Computed values

Compound  Case  Functional  Remark  Core-level Si 2p3/2 binding-energy shift (relative to Si bonded to 3 H and N in gaseous SiH3(NMe2), after adding the adsorbate-free surface's work function) [eV]
bare Ru(0001)  Si atom (in C2H6NSi; bonded to N, and to 3 Ru of the surface) of reacted SiH3(NMe2) (split into C2H6NSi (on Ru) and 3 × H (on Ru)), coverage 0.99 per nm²  PBEsol ΔSCF on r2SCAN+rVV10 geometries  not checked against measurements; other products may be lower  -1.86